Calculated properties

formula	symmetry	functional	net magnetic moment μ [μ_B/atom]
triclinic LaNb₂O₆	P1̄, #2	r²SCAN	0.0